{"compound": "monoclinic ZrHfSi2O8", "space_group": "P2", "method": "SevenNet-l3i5 (machine-learned potential)", "cell volume per atom [A^3/atom]": 11.6}
{"compound": "tetragonal Mg4CdSe5", "space_group": "I-4m2", "method": "DFT (PBE)", "cell volume per atom [A^3/atom]": 27.5}
{"compound": "tetragonal MgN2", "space_group": "I4/mmm", "method": "DFT (PBE)", "cell volume per atom [A^3/atom]": 10.1}
{"compound": "rhombohedral AlGaSb2", "space_group": "R3m", "method": "CHGNet 0.3.0+D3(BJ) (machine-learned potential)", "cell volume per atom [A^3/atom]": 28.5}